Compound; Symmetry; System; measured; Functional; Remark; Result
Rh2CdGa3; Fmmm; -; -; HSE06 hybrid DFT; -; bulk modulus 123 GPa
Ga5 Mg2 Zn1; No. 65; -; -; HISS+SOC; -; density of states within about 0.2 eV of the Fermi level 0.313 states/eV per atom
Cu1 Nb2 Sn1; No. 123; -; -; SevenNet-l3i5 (machine-learned potential); -; energy of formation -0.07 eV per atom
Nb1 O8 Sc2 Ta1; No. 3; -; -; GGA-PBEsol; -; volume 11.5 Å³ per atom
RhNiCu; P4mm; -; -; PBEsol+SOC; -; net moment 0.36 μB per atom
C4 Hf1 Si2 Ta1; No. 156; -; -; GGA-PBEsol; without LO-TO splitting; top optical phonon 807 cm⁻¹
O2 Pb1 Sr1; No. 99; -; -; GGA-PBEsol; -; computed band gap 1.44 eV
Sn3Pb5; P-43m; -; -; r2SCAN meta-GGA; -; "lattice constant a 6.811 Å; density 7.316 g/cm³; mean distance to the nearest neighbour 2.943 Å"
Mg2 S5 Zn3; No. 160; +1.12% shear deformation between [1-100] and [11-20]; -; HSE06 hybrid DFT; -; "computed smallest direct gap 3.482 eV; energy relative to the unstrained cell 0.230 meV/atom; shear stress 0.312 GPa"
rhombohedral barium titanate; No. 160; +3% biaxial strain in (10-10), no Poisson relaxation; unstrained BaTiO3 (tetragonal, P4mm): band gap 3.26 eV (298 K); HSE06 hybrid DFT; -; computed band gap 4.14 eV
In1 Zn2 Zr3; No. 123; -; -; r2SCAN+D3(BJ); -; density of states within about 0.4 eV of the Fermi level 0.765 states/eV per atom
N3 W1 Y1; No. 161; 10 GPa; -; DSH+SOC; -; computed band gap 2.24 eV
F6 Fe1 In1; No. 148; -; -; r2SCANh; not the ground state; computed band gap 4.31 eV
ScNi2Si2; I4/mmm; -; -; GGA-PBEsol; -; "resistivity from phonons at 300 K (in the basal plane) 19.82 μΩ cm; resistivity from phonons at 300 K (along c) 10.65 μΩ cm; electron-phonon coupling constant λ 0.332; electrons' mean free path at 300 K 6.627 nm"
Ag4 Ca1 Pd2; No. 139; -; -; HSE06 hybrid DFT; -; bulk modulus 87 GPa
Cu2InGaS4; I-4; +3.6% shear strain between [001] and [110]; -; HISS; -; lowest optical phonon at the zone centre (negative if imaginary) 78.41 cm⁻¹